Calculated properties

Calculations on a neutral Nb vacancy (site 2 of 5) in TaNb5As3P3 (Imm2) (48-atom cell, from the pure elements) with r²SCAN+D3(BJ) (remark: doubtful: it includes the strain energy of another functional's geometry) yield a formation energy E_f of 4.53 eV.

Calculations on a Co dopant on an In site in cubic indium germanate (1/8 substitution) with HISS yield a theoretical largest gap near EF of 2.225 eV, a theoretical gap between the highest occupied and lowest unoccupied levels of 2.225 eV, a net spin magnetisation per cell of 4 μ_B and a maximum atom-resolved spin moment of 3.232 μ_B. Measurements on undoped In2Ge2O7 (C2/m) find a band gap of 4.43 eV.

Calculations on the (100) surface of Ta2Pd (P4/nmm) (8.2 Å film) with PET-MAD-S 1.6 (machine-learned potential) yield a surface energy γ of 2.71 J m⁻².

With r²SCAN+SOC, we obtain for the (100) surface of Mg₂LaZn₄ (I4/mmm, #139) (film 10.4 angstroms in thickness) a workfunction of 4.16 eV.

Calculations on Zr₅C₄N (Immm, #71) with SCAN+rVV10 (remark: doubtful: it includes the strain energy of another functional's geometry) yield a formation energy from the elements of -1.29 eV per atom.

With r2SCAN meta-GGA, we obtain for the (100) surface of SrCa5Zn6 (Cmmm) (7.8 Å film) an electronic density of states near the Fermi level (within about 0.2 eV) of 0.814 states/eV per atom.

With optB88-vdW, we obtain for the (100) surface of CaInN (P4/nmm, #129) (film 10.9 angstroms in thickness) (remark: doubtful: it includes the strain energy of another functional's geometry) a surface energy γ of 0.99 J m⁻².

Calculations on a neutral Y vacancy (5-fold site) in Y2FeC2 (C2/m) (30-atom cell, from the pure elements) with r²SCAN+rVV10 (remark: doubtful: it includes the strain energy of another functional's geometry) yield a formation energy E_f of 4.76 eV.

With PET-MAD-S 1.6 (machine-learned potential), we obtain for Mg₂Zr₂Ti (I4/mmm, #139) an elastic tensor component C44 of 47.58 GPa, a Poisson's ratio (Voigt–Reuss–Hill average) of 0.359, a longitudinal wave speed cL in a polycrystal of 4.537 km/s, a shear sound speed (polycrystalline) of 2.127 km/s and a Debye temperature from elastic constants of 255.4 K.

With DFT-LDA, we obtain for neutral antisite Y on the Pd sublattice (13-fold site) in CaYPd₈B₂ (P3̄1m, #162) (supercell of 36 atoms) an electronic density of states near the Fermi level (within about 0.4 eV) of 0.362 states/eV per atom.

Calculations on monoclinic europium(II) iodide with r2SCAN meta-GGA yield a net magnetization of 2.33 Bohr magnetons per atom.

Calculations on the (110) surface of LuAlSi (Cmcm, #63) (film 14.7 angstroms in thickness) with r2SCAN meta-GGA yield a surface energy γ of 1.57 J m⁻².

Calculations on neutral antisite Pd on the La sublattice in La₃IrPd₂Sn₃ (P6̄2m, #189) (supercell of 27 atoms) with DFT (PBEsol) yield an electronic density of states near the Fermi level (within about 0.4 eV) of 0.538 states/eV per atom.

With DFT (PBEsol), we obtain for the (101) surface of Nb₅Mo₄Fe (P4/mmm, #123) (film 9.3 angstroms in thickness) an electron spin polarization in an energy window around EF of -2.34 %.

With r2SCAN meta-GGA, we obtain for a Zr dopant on a Sc site (site 3 of 3) in Sc₃InN₄ (Cmmm, #65) (1/12 substitution) an energy of substitution of 0.41 eV.

With HSE06 hybrid DFT, we obtain for neutral antisite Ni on the Ru sublattice in LaNiRuGe₂ (I4̄m2, #119) (relative to the pure elements, supercell of 25 atoms) (remark: doubtful: it includes the strain energy of another functional's geometry) a formation energy E_f of 0.30 eV.

Calculations on a neutral S vacancy (site 8 of 8) in MgHg2Zn5S8 (P3m1) (48-atom cell, from the pure elements) with PET-MAD-S 1.6+D3(BJ) (machine-learned potential) yield a formation energy E_f of 4.34 eV.

Calculations on the (112̄0) surface of SrCoGe₂ (R3̄m, #166) (film 4.0 angstroms in thickness) with vdW-DF-cx yield a workfunction of 3.20 eV.

Calculations on the (010) surface of LaHS₂ (P2₁/m, #11) (film 13.2 angstroms in thickness) with HSEsol yield an IP of 6.18 eV.

Calculations on Cd₅S₄Se (R3̄m, #166) with DFT (PBEsol) yield an atomic volume of 20.2 Å^3/atom.

Calculations on a (010) film of SrLa5Ag6 (about 8 Å thick ({110} on the underlying cubic axes), with Mg for the outermost Ag) with MS-PBEl (remark: doubtful) yield an electronic density of states near the Fermi level (within about 0.2 eV) of 1.194 states/eV per atom.

Calculations on Cu₃AgBi₂O₈ (P1̄, #2) with DFT (PBEsol) yield an average distance d_avg from Ag to the 4 nearest atoms of 2.045 angstrom.

With HSE06 hybrid DFT, we obtain for a Zr dopant on a Sn site in cassiterite (tin dioxide) (12.5% Zr-doped) a lattice parameter along the a axis of 4.770 angstrom, a unit-cell edge length c of 3.197 angstrom, a ⟨d⟩ from the doped site to its 6 NNs of 2.088 angstrom and a relative change in volume per atom of 0.897 %.

With HSE12s, we obtain for Hf₃Co₄Ge₂Si₂ (Immm, #71) a theoretical band gap Eg of 0.00 eV.